Simulation summary

Nb2GaC MAX phase (space group P63/mmc), Mg substituting for Ga, 1 in 8; HSE06; density of states within about 0.4 eV of the Fermi level: 0.321 states/eV per atom